DFT results

Ag4In2Al (space group Cm) by r2SCAN meta-GGA → shortest Ag–Al bond length 2.71 angstrom, first-neighbor distance r(Ag–Ag) 2.89 angstrom, shortest Ag–In bond length 2.95 angstrom
monoclinic CsTaOCl₄ (space group C2) by r²SCAN+rVV10 → shortest Ta–O bond length 1.81 angstrom, shortest Ta–Cl bond length 2.37 angstrom, shortest Cs–Cl bond length 3.40 angstrom
tetragonal Pt₂AgSn (space group P4/mmm) by r2SCAN meta-GGA → shortest Pt–Ag bond length 2.86 angstrom, shortest Pt–Sn bond length 2.86 angstrom
monoclinic C₂H₄CdCl₂N₄ (space group P2₁/c) by r²SCAN+rVV10 → shortest N–H bond length 1.01 angstrom, shortest C–N bond length 1.17 angstrom, shortest Cd–N bond length 2.32 angstrom, shortest H–Cl bond length 2.32 angstrom, shortest Cd–Cl bond length 2.59 angstrom
monoclinic Ni₆CuGa₃ (space group P2₁/m) by r2SCAN meta-GGA → shortest Ni–Ga bond length 2.41 angstrom, shortest Ni–Cu bond length 2.46 angstrom, first-neighbor distance r(Ni–Ni) 2.46 angstrom
rhombohedral Sr₃U₄N₉ (space group R3) by r2SCAN meta-GGA → shortest U–N bond length 2.15 angstrom, shortest Sr–N bond length 2.69 angstrom
orthorhombic technetium tetrachloride (TcCl₄) (space group Pbca) by r²SCAN+rVV10 → shortest Tc–Cl bond length 2.24 angstrom
monoclinic TmO(OH) (space group P2₁/m) by r2SCAN meta-GGA → shortest O–H bond length 0.96 angstrom, shortest Tm–O bond length 2.22 angstrom
rhombohedral Rb₂IrNb₃O₁₂ (space group R3̄m) by r2SCAN meta-GGA → shortest Ir–O bond length 1.88 angstrom, shortest Nb–O bond length 1.96 angstrom, shortest Rb–O bond length 3.16 angstrom
trigonal Mg₃NbCo₈ (space group P3m1) by r2SCAN meta-GGA → first-neighbor distance r(Co–Co) 2.35 angstrom, shortest Mg–Co bond length 2.78 angstrom, shortest Nb–Co bond length 2.79 angstrom
monoclinic RbLiSnAs₂ (space group C2/m) by r²SCAN+rVV10 → shortest Li–As bond length 2.54 angstrom, shortest Sn–As bond length 2.60 angstrom, shortest Rb–As bond length 3.48 angstrom
tetragonal Ba₅AgAu₂ (space group I4/mcm) by r2SCAN meta-GGA → first-neighbor distance r(Au–Au) 3.13 angstrom, shortest Ba–Au bond length 3.42 angstrom, shortest Ba–Ag bond length 3.75 angstrom
tetragonal Hf₅NbZn₄ (space group P4/mmm) by r2SCAN meta-GGA → shortest Hf–Zn bond length 2.85 angstrom, shortest Hf–Nb bond length 2.92 angstrom
ErHP4O12 (space group P21/c) by r2SCAN meta-GGA → shortest H–O bond length 1.01 angstrom, shortest P–O bond length 1.48 angstrom, shortest Er–O bond length 2.23 angstrom
tetragonal Sr₂PdAu₃As₄ (space group P4̄m2) by r2SCAN meta-GGA → shortest Au–As bond length 2.53 angstrom, shortest Pd–As bond length 2.63 angstrom, shortest Sr–Pd bond length 3.44 angstrom
orthorhombic Y₃Ga₅ (space group Cmcm) by r2SCAN meta-GGA → first-neighbor distance r(Ga–Ga) 2.63 angstrom, shortest Y–Ga bond length 2.90 angstrom
tetragonal MnFeI₄ (space group P4̄2c) by r²SCAN+U+rVV10 → shortest Fe–I bond length 2.66 angstrom, shortest Mn–I bond length 2.72 angstrom
monoclinic MgPtCl₆ (space group C2/m) by r²SCAN+rVV10 → shortest Pt–Cl bond length 2.32 angstrom, shortest Mg–Cl bond length 2.45 angstrom
orthorhombic La₂Cd₃Sn₃ (space group Pmmm) by r2SCAN meta-GGA → first-neighbor distance r(Cd–Cd) 3.25 angstrom, shortest La–Sn bond length 3.27 angstrom, shortest Cd–Sn bond length 3.31 angstrom
orthorhombic trinickel aluminide (Ni₃Al) (space group Pmmn) by r2SCAN meta-GGA → first-neighbor distance r(Ni–Ni) 2.46 angstrom, shortest Ni–Al bond length 2.48 angstrom
orthorhombic Pd₅Bi (space group Cmmm) by r2SCAN meta-GGA → first-neighbor distance r(Pd–Pd) 2.77 angstrom, shortest Pd–Bi bond length 2.83 angstrom
monoclinic CaHBr₂ (space group C2/m) by r²SCAN+rVV10 → first-neighbor distance r(H–H) 0.75 angstrom, shortest H–Br bond length 2.82 angstrom, shortest Ca–Br bond length 2.90 angstrom
K2SiTe5 (space group I4/mcm) by r²SCAN+rVV10 → shortest Si–Te bond length 2.55 angstrom, first-neighbor distance r(Te–Te) 3.03 angstrom, shortest K–Te bond length 3.48 angstrom, first-neighbor distance r(K–K) 3.82 angstrom
triclinic RbBiCuBr₆ (space group P1) by r²SCAN+U+rVV10 → shortest Cu–Br bond length 2.43 angstrom, shortest Bi–Br bond length 2.74 angstrom, shortest Rb–Br bond length 3.36 angstrom
orthorhombic CaLuCuSe₂S (space group Cmcm) by r2SCAN meta-GGA → shortest Cu–S bond length 2.35 angstrom, shortest Cu–Se bond length 2.44 angstrom, shortest Lu–S bond length 2.73 angstrom, shortest Ca–S bond length 2.88 angstrom
orthorhombic Ti₁₃Bi₃ (space group Amm2) by r2SCAN meta-GGA → first-neighbor distance r(Ti–Ti) 2.74 angstrom, shortest Ti–Bi bond length 2.84 angstrom
Cu10Mn2Fe3Sn5S20 (space group I222) by r2SCAN meta-GGA → shortest Cu–S bond length 2.30 angstrom, shortest Fe–S bond length 2.32 angstrom, shortest Mn–S bond length 2.41 angstrom, shortest Sn–S bond length 2.44 angstrom
rhombohedral Cs₆O₂BrCl (space group R3) by r²SCAN+rVV10 → shortest Cs–O bond length 2.80 angstrom, shortest Cs–Cl bond length 3.46 angstrom, shortest Cs–Br bond length 3.58 angstrom
monoclinic SrMg₉Ga₃ (space group C2/m) by r2SCAN meta-GGA → shortest Mg–Ga bond length 2.86 angstrom, first-neighbor distance r(Mg–Mg) 2.96 angstrom, shortest Sr–Mg bond length 3.53 angstrom
rhombohedral RbK₂InCl₆ (space group R3) by r²SCAN+rVV10 → shortest In–Cl bond length 2.53 angstrom, shortest K–Cl bond length 3.05 angstrom, shortest Rb–Cl bond length 3.11 angstrom
cubic Fe₇GaN₂ (space group Fm3̄m) by r2SCAN meta-GGA → shortest Fe–N bond length 1.90 angstrom, first-neighbor distance r(Fe–Fe) 2.68 angstrom, shortest Fe–Ga bond length 2.68 angstrom
cubic TiCoIrGa (space group F4̄3m) by r2SCAN meta-GGA → shortest Co–Ga bond length 2.60 angstrom, shortest Ti–Co bond length 2.60 angstrom, shortest Ti–Ir bond length 2.60 angstrom